DFT results

| Formula | Space group | System | measured | Theory | Remark | Result |
|---|---|---|---|---|---|---|
| Mn2Fe2PdCo | P2/m | - | - | MACE-MPA-0 (machine-learned potential) | - | min. optical phonon freq. at Γ (imag. as negative) 82.72 cm⁻¹ |
| PdSb2 | Pnnm | - | - | DFT-PBEsol | - | enthalpy of formation -0.36 eV per atom |
| ordered Ta2.5Nb1.5Au | Amm2 | - | - | DFT-r2SCAN | - | average bond length from Nb to its 14 closest atoms 3.041 Å |
| ordered In0.25Al0.75N | R3m | - | - | DFT-PBEsol | doubtful | mean high-frequency relative permittivity 5.444; long-wavelength refractive index n_∞ averaged over polarisation directions 2.333 |
| Cs3RbAu2As2 | Pm | on the lattice of Cs3RbAu2Sb2 | - | DFT-r2SCAN | - | min. optical phonon freq. at Γ (imag. as negative) 20.00 cm⁻¹ |
| SiC | Imm2 | +0.8% biaxial strain in the (100) plane | unstrained SiC (phase not stated): band gap 3.0 eV (indirect) | evGW0@r2SCAN | - | calculated band gap 1.19 eV |
| ordered Sr0.5Ca0.5S | R-3m | - | - | WC | - | calculated band gap 2.29 eV |
| Ta2WSnSe8 | P3m1 | - | - | rVV10 | - | electronic density of states near the Fermi level (within about 0.4 eV) 0.523 states/eV per atom |
| infinite-layer CaCuO2 | - | -0.8% biaxial strain in the (110) plane | unstrained CaCuO2 (P4/mmm): band gap 1.5 eV | MS2 | - | calculated band gap 0.00 eV |
| half-Heusler CuMgBi | - | at 3 GPa | - | DFT-r2SCAN | - | electronic density of states near the Fermi level (within about 0.2 eV) 0.143 states/eV per atom |
| Cd5S4Se | I-4 | - | - | PET-OMAD-S (machine-learned potential) | - | compression modulus 58 GPa |
| 1T-MnSe2 | - | - | MnSe2 (P-3m1): saturation moment per atom 1.3 μB (monolayer, film, approximate, MBE-grown on GaSe-seeded GaAs) | optB86b-vdW | - | net spin moment 0.90 μB/atom |
| Ru7Pt | Fmm2 | - | - | TPSS | - | calculated band gap 0.00 eV |
| Pb3Sn2SeTe4 | R-3m | - | - | DFT (LDA) | without LO-TO splitting | highest phonon wavenumber at q = 0 (without LO–TO splitting) 138 cm⁻¹ |
| Be2CuInS4 | I-42m | on the lattice of Be2CuGaS4 | - | M06-SX | - | calculated direct band gap 3.496 eV |
| Mg2ZnCdPt2O8 | Imm2 | -0.5% uniaxial strain along [010] | - | WC | - | calculated direct band gap 0.888 eV |
| AgSbSn | Amm2 | - | - | SCAN+rVV10 | - | calculated band gap 0.00 eV |
| Hg2CdZnTe4 | I-4 | - | - | DFT-PBEsol | without LO-TO splitting | highest phonon wavenumber at q = 0 (without LO–TO splitting) 174 cm⁻¹ |
| ErCoSi | P4/nmm | - | - | DFT-PBEsol | - | net spin moment 0.86 μB/atom |
| CoPt2Ni | P2/m | +1.2% biaxial strain in the (001) plane | - | DFT-PBEsol | - | min. optical phonon freq. at Γ (imag. as negative) 74.21 cm⁻¹ |
| GaSc3Se3Te3 | Pm | - | - | r2SCAN+rVV10 | - | hole effective mass m_h* harmonically averaged over directions 0.539 mₑ |
| CdY2Ag | P4/mmm | +2.4% biaxial strain in the (001) plane | - | HISS | - | calculated band gap 0.00 eV |
| ScZrTaO6 | P42nm | - | - | HSE06+BSE | - | lowest direct exciton binding energy 0.477 eV; refractive index at 589 nm including excitonic effects 2.280 |
| Li4Si2SeS5 | P1 | - | - | PBEsol+D3(BJ) | - | calculated band gap 3.23 eV |